First-principles data

When Sc4InGaN6 (Pmm2) is calculated with DFT-HSE06, the calculated widest gap near the Fermi level is 1.845 eV and the calculated gap between filled and empty levels is 1.845 eV.
When ordered PtS₀.₈Se₁.₂ (P3m1) is calculated with PBE0, the calculated widest gap near the Fermi level is 0.922 eV and the calculated gap between filled and empty levels is 0.922 eV.
When In substituting for Sn in SrLa2SnO6 (P21/c) (1 in 4) is calculated with DFT-HSE06 (remark: doubtful: a hybrid seldom loses a moment, so this one has probably kept a false state from its start), the calculated widest gap near the Fermi level is 3.087 eV, the calculated gap between filled and empty levels is 0.000 eV, the net spin moment of the cell is 0.000 μB and the largest spin moment on one atom is 0.193 μB.
We ran DFT-PBEsol on a Cd atom occupying a Zn lattice site (CdZn) (site 2 of 2) in Zn₃Sn₂O₇ (Cmc2₁) (1 out of 12) and found that its calculated widest gap near the Fermi level is 1.001 eV and its calculated gap between filled and empty levels is 1.001 eV.